We ran rev-vdW-DF2 on the band of the Si-O stretch of OH bonded to Si (mixed with the bend of OH bonded to Si; motion of the slab's own bonds; the lower in wavenumber of 2 such; one mode per cell) at the reacting site before the step Ga-O-H* + HfCl4 → Ga-O-HfCl3* + HCl (earlier: GaMe3 binds at O-H and loses Me as CH4, then H2O replaces the grafted group's Me with OH, releasing CH4 (twice)) on α-cristobalite SiO2(101) with 4.9 single silanols per nm² (1.6 nm² cell) and found that its average length of the stretching bonds is 1.643 Å.